First-principles data

Y6TeO12 (space group R-3)
functional: HSE06
lattice contribution to the thermal conductivity at 300 K, maximum over all directions (Boltzmann transport, HSE06): 6.87 W m⁻¹ K⁻¹

monoclinic Ca<sub>4</sub>BiI<sub>5</sub> (space group C2/m, no. 12), temperature: 300
functional: HSE06
lattice contribution to the thermal conductivity at 300 K, maximum over all directions (Boltzmann transport, HSE06): 1.29 W m⁻¹ K⁻¹
isotopically pure mean κ<sub>L</sub> at 300 K (HSE06, BTE): 0.80 W m⁻¹ K⁻¹
4-phonon scattering normalised by total scattering for heat-transporting modes at 300 K (phonon Boltzmann equation, HSE06 hybrid DFT): 17.5 %
phonon MFP at 50% of cumulative κ<sub>L</sub> at 300 K from the HSE06 Boltzmann transport equation: 11.9 nm
lattice thermal conductivity κ<sub>a</sub> at 300 K (Boltzmann transport, HSE06 hybrid functional): 0.68 W m⁻¹ K⁻¹
lattice contribution to the thermal conductivity along b at 300 K (Boltzmann transport, HSE06 hybrid functional): 1.29 W m⁻¹ K⁻¹

rhombohedral Y<sub>6</sub>MoO<sub>12</sub> (space group R-3, no. 148), temperature: 300
functional: HSE06
lattice contribution to the thermal conductivity at 300 K, maximum over all directions (Boltzmann transport, HSE06): 3.76 W m⁻¹ K⁻¹
isotopically pure mean κ<sub>L</sub> at 300 K (HSE06, BTE): 3.17 W m⁻¹ K⁻¹
4-phonon scattering normalised by total scattering for heat-transporting modes at 300 K (phonon Boltzmann equation, HSE06 hybrid DFT): 12.3 %
phonon MFP at 50% of cumulative κ<sub>L</sub> at 300 K from the HSE06 Boltzmann transport equation: 28.0 nm
lattice thermal conductivity κ<sub>a</sub> at 300 K (Boltzmann transport, HSE06 hybrid functional): 2.87 W m⁻¹ K⁻¹
lattice contribution to the thermal conductivity along b at 300 K (Boltzmann transport, HSE06 hybrid functional): 2.87 W m⁻¹ K⁻¹

rhombohedral HgGa<sub>4</sub>As<sub>4</sub>S (space group R3m, no. 160)
functional: HSE06
lattice contribution to the thermal conductivity at 300 K, maximum over all directions (Boltzmann transport, HSE06): 9.16 W m⁻¹ K⁻¹

MgZn4O5 (space group Cmc21), temperature: 300
functional: HSE06
lattice contribution to the thermal conductivity at 300 K, maximum over all directions (Boltzmann transport, HSE06): 32.35 W m⁻¹ K⁻¹
isotopically pure mean κ<sub>L</sub> at 300 K (HSE06, BTE): 29.38 W m⁻¹ K⁻¹
4-phonon scattering normalised by total scattering for heat-transporting modes at 300 K (phonon Boltzmann equation, HSE06 hybrid DFT): 7.3 %
phonon MFP at 50% of cumulative κ<sub>L</sub> at 300 K from the HSE06 Boltzmann transport equation: 191.4 nm
lattice thermal conductivity κ<sub>a</sub> at 300 K (Boltzmann transport, HSE06 hybrid functional): 23.73 W m⁻¹ K⁻¹
lattice contribution to the thermal conductivity along b at 300 K (Boltzmann transport, HSE06 hybrid functional): 27.01 W m⁻¹ K⁻¹

ilmenite sodium antimonate, temperature: 300
functional: HSE06
lattice contribution to the thermal conductivity at 300 K, maximum over all directions (Boltzmann transport, HSE06): 12.28 W m⁻¹ K⁻¹
isotopically pure mean κ<sub>L</sub> at 300 K (HSE06, BTE): 9.22 W m⁻¹ K⁻¹
4-phonon scattering normalised by total scattering for heat-transporting modes at 300 K (phonon Boltzmann equation, HSE06 hybrid DFT): 8.5 %
phonon MFP at 50% of cumulative κ<sub>L</sub> at 300 K from the HSE06 Boltzmann transport equation: 42.9 nm
lattice thermal conductivity κ<sub>a</sub> at 300 K (Boltzmann transport, HSE06 hybrid functional): 12.28 W m⁻¹ K⁻¹
lattice contribution to the thermal conductivity along b at 300 K (Boltzmann transport, HSE06 hybrid functional): 12.28 W m⁻¹ K⁻¹

Co2Si-type distrontium germanide
functional: HSE06
lattice contribution to the thermal conductivity at 300 K, maximum over all directions (Boltzmann transport, HSE06): 1.24 W m⁻¹ K⁻¹

monoclinic BeAl<sub>2</sub>SiN<sub>4</sub> (space group Pc, no. 7), temperature: 300, grain: 20
functional: HSE06
lattice contribution to the thermal conductivity at 300 K, maximum over all directions (Boltzmann transport, HSE06): 128.89 W m⁻¹ K⁻¹
isotopically pure mean κ<sub>L</sub> at 300 K (HSE06, BTE): 120.69 W m⁻¹ K⁻¹
4-phonon scattering normalised by total scattering for heat-transporting modes at 300 K (phonon Boltzmann equation, HSE06 hybrid DFT): 1.5 %
phonon MFP at 50% of cumulative κ<sub>L</sub> at 300 K from the HSE06 Boltzmann transport equation: 249.4 nm
lattice thermal conductivity κ<sub>a</sub> at 300 K (Boltzmann transport, HSE06 hybrid functional): 127.58 W m⁻¹ K⁻¹
lattice contribution to the thermal conductivity along b at 300 K (Boltzmann transport, HSE06 hybrid functional): 106.15 W m⁻¹ K⁻¹